Calculated properties

crystal	symmetry	system	method	remark	result
HfSi	Pnma, No. 62	Si-on-Hf antisite defect (Si_{Hf}), lowest-energy configuration found	r²SCAN + dilute-defect thermodynamics	not checked against measurements	effective (Arrhenius) formation energy at 300 °C (stoichiometric crystal) 3.46 eV; effective (Arrhenius) formation energy at 300 °C (0.2 at.% excess Hf) 7.97 eV; effective (Arrhenius) formation energy at 300 °C (0.2 at.% excess Si) 0.00 eV
Al3Y	P63/mmc	Al vacancy	RPBE + dilute-defect thermodynamics	the same calculation in r2SCAN missed its lab check on diffusion in compounds	effective (Arrhenius) formation energy at 300 °C (stoichiometric crystal) 1.44 eV; effective (Arrhenius) formation energy at 300 °C (0.2 at.% excess Al) 1.80 eV; effective (Arrhenius) formation energy at 300 °C (0.2 at.% excess Y) 0.79 eV
NiSi2	Fm-3m, No. 225	Si vacancy (V_{Si})	r²SCAN + dilute-defect thermodynamics	this method missed its lab check on diffusion in compounds; which defect holds an off-stoichiometry is unsure	effective (Arrhenius) formation energy at 300 °C (stoichiometric crystal) 0.61 eV; effective (Arrhenius) formation energy at 300 °C (0.2 at.% excess Ni) 0.16 eV; effective (Arrhenius) formation energy at 300 °C (0.2 at.% excess Si) 0.90 eV
Al3Hf	I4/mmm	Hf on Al's site, site of multiplicity 2 and symmetry 4/mmm, D022 structure	RPBE + dilute-defect thermodynamics	not checked against measurements	effective (Arrhenius) formation energy at 300 °C (stoichiometric crystal) 0.98 eV; effective (Arrhenius) formation energy at 300 °C (0.2 at.% excess Al) 2.93 eV; effective (Arrhenius) formation energy at 300 °C (0.2 at.% excess Hf) 0.00 eV
Al3V	I4/mmm, No. 139	vanadium vacancy (Vac_{V}), tetragonal D0_22-ordered, space group I4/mmm (No. 139)	PBEsol + dilute-defect thermodynamics	the same calculation in r2SCAN missed its lab check on diffusion in compounds	effective (Arrhenius) formation energy at 300 °C (stoichiometric crystal) 1.26 eV; effective (Arrhenius) formation energy at 300 °C (0.2 at.% excess Al) 0.00 eV; effective (Arrhenius) formation energy at 300 °C (0.2 at.% excess V) 2.21 eV
Ta2Si	I4/mcm	Ta on Si's site paired with interstitial Si, lowest such form found	PBEsol + dilute-defect thermodynamics	not checked against measurements	effective (Arrhenius) formation energy at 300 °C (stoichiometric crystal) 7.12 eV; effective (Arrhenius) formation energy at 300 °C (0.2 at.% excess Si) 7.96 eV; effective (Arrhenius) formation energy at 300 °C (0.2 at.% excess Ta) 6.02 eV
Al3Zr	I4/mmm	Al vacancy, site of multiplicity 4 and symmetry mmm., D023 structure	r²SCAN + dilute-defect thermodynamics	this method missed its lab check on diffusion in compounds	effective (Arrhenius) formation energy at 300 °C (stoichiometric crystal) 1.71 eV; effective (Arrhenius) formation energy at 300 °C (0.2 at.% excess Al) 2.24 eV; effective (Arrhenius) formation energy at 300 °C (0.2 at.% excess Zr) 1.30 eV
Ni2Si	Pnma, No. 62	Ni vacancy (V_{Ni}), site with mult. 4 and site symm. .m., lowest in energy of those found	RPBE + dilute-defect thermodynamics	the same calculation in r2SCAN missed its lab check on diffusion in compounds	effective (Arrhenius) formation energy at 300 °C (stoichiometric crystal) 0.80 eV; effective (Arrhenius) formation energy at 300 °C (0.2 at.% excess Ni) 1.07 eV; effective (Arrhenius) formation energy at 300 °C (0.2 at.% excess Si) 0.01 eV
Mo3Si	Pm-3n, No. 223	native Mo interstitial (Mo_{i}), lowest-energy non-dumbbell interstitial found, in an open site	RPBE + dilute-defect thermodynamics	not checked against measurements	effective (Arrhenius) formation energy at 300 °C (stoichiometric crystal) 7.24 eV; effective (Arrhenius) formation energy at 300 °C (0.2 at.% excess Mo) 6.81 eV; effective (Arrhenius) formation energy at 300 °C (0.2 at.% excess Si) 7.66 eV
Zr4Al3	P6/mmm	Al vacancy	r²SCAN + dilute-defect thermodynamics	this method missed its lab check on diffusion in compounds; uses lower magnetic states in which it wasn't relaxed	effective (Arrhenius) formation energy at 300 °C (stoichiometric crystal) 2.11 eV; effective (Arrhenius) formation energy at 300 °C (0.2 at.% excess Al) 3.02 eV; effective (Arrhenius) formation energy at 300 °C (0.2 at.% excess Zr) 1.20 eV
HfSi2	Cmcm	Hf on Si's site paired with interstitial Si, lowest such form found	r²SCAN + dilute-defect thermodynamics	not checked against measurements	effective (Arrhenius) formation energy at 300 °C (stoichiometric crystal) 6.36 eV; effective (Arrhenius) formation energy at 300 °C (0.2 at.% excess Hf) 5.10 eV; effective (Arrhenius) formation energy at 300 °C (0.2 at.% excess Si) 6.99 eV
Zr3Al	Pm-3m, No. 221	Zr substituting for Al and paired with an Al self-interstitial, lowest-energy configuration found	r²SCAN + dilute-defect thermodynamics	not checked against measurements	effective (Arrhenius) formation energy at 300 °C (stoichiometric crystal) 4.19 eV; effective (Arrhenius) formation energy at 300 °C (0.2 at.% excess Al) 4.40 eV; effective (Arrhenius) formation energy at 300 °C (0.2 at.% excess Zr) 3.97 eV